DFT results

- VCr7 (I4/mmm): PET-OMat-S (machine-learned potential) average volume per atom 11.7 Å³/atom